DFT results

## GaIn₃Sb₂PAs (space group Pm)
OFR2 results
remark: doubtful: it includes the strain energy of another functional's geometry
energy of mixing from GaIn3P3As and GaIn3Sb3As in the Pm structure: 24.63 meV/atom